HSE06 gives AlNbHf2 (Cmcm, #63) a theoretical band-gap energy of 0.00 eV.
PBEsol predicts that WMoZrO8 (Cm, #8) (+0.75% [010] uniaxial strain) has a theoretical band-gap energy of 2.78 eV.
HISS predicts that Pt2RhNiMg4Sb4 (I222, #23) has a theoretical band-gap energy of 0.00 eV.
HSE06 predicts that Ba2FePbS6 (P4/mmm) has a theoretical band-gap energy of 0.00 eV.
HSE06 predicts that InScB2O6 (R-3, #148) has a theoretical band-gap energy of 5.98 eV.
HSE03 gives ordered SnS0.4Se0.2Te0.4 (I4mm, #107) (external pressure of 2 GPa) (remark: doubtful: the gap is so narrow that the bands may be crossed or inverted) a theoretical band-gap energy of 0.14 eV.
HISS gives NiRhVTa5 (Pmm2, #25) a theoretical band-gap energy of 0.00 eV.
HSE06 predicts that ordered Ga0.2Al0.8P0.8As0.2 (R3m, #160) (shear strain of +2.4% between the [0001] and [11-20] directions) has a theoretical band-gap energy of 1.99 eV.
r2SCAN predicts that V6ON5 (I4/mmm, #139) has a theoretical band-gap energy of 0.00 eV.
HSE06 gives Sc5Ge3 (P63/mcm, #193) (+1.6% [1-100] uniaxial strain) a theoretical band-gap energy of 0.00 eV.
vdW-DF2 predicts that IrLaSbO6 (P312, #149) ((0001) in-plane biaxial strain of -3%) has a theoretical band-gap energy of 0.00 eV.
LDA gives NbOBrI2 (C2/m, #12) (external pressure of 4 GPa) a theoretical band-gap energy of 0.71 eV.
HSE06 predicts that indium vanadate (I41/a, #88) has a theoretical band-gap energy of 3.20 eV.
rVV10 gives ordered LaAl0.75Ga0.25 (C2/m, #12) a theoretical band-gap energy of 0.00 eV.
r²SCAN0 gives MnCs3O4 (I-42m, #121) (at the lattice parameters of Cs3ReO4) a theoretical band-gap energy of 4.79 eV.
HSE03 predicts that SnIn2Cu4Ca (R-3m, #166) has a theoretical band-gap energy of 0.00 eV.
PBEsol gives Ca2SmIr (Cmcm) a theoretical band-gap energy of 0.00 eV.
r²SCAN+rVV10 predicts that Ge2Si3C2 (R3m) (at 4.5 GPa) has a theoretical band-gap energy of 0.00 eV.
SCAN+rVV10 gives Pb5Mg2Se2Te5 (R3m) (+1.5% biaxial strain in the (0001) plane) a theoretical band-gap energy of 0.70 eV.
r²SCAN+SOC predicts that PoCl2 (Fm-3m, #225) has a theoretical band-gap energy of 0.80 eV.
vdW-DF gives Na2CuF4 (P21/c) (-1.2% biaxial strain in the (010) plane) a theoretical band-gap energy of 0.66 eV.
rSCAN gives SnCdPb2Se4 (Cmmm, #65) a theoretical band-gap energy of 0.00 eV.
GLLB-SC predicts that PbSrH2O2ClBr (P3m1, #156) (+1.6% [11-20] uniaxial strain) has a theoretical band-gap energy of 5.45 eV.
r²SCAN+D4 predicts that SbSeBr (P63mc) has a theoretical band-gap energy of 1.12 eV. As measured, SbSeBr (SbSI type, Pnma) has a band gap of 1.84 eV.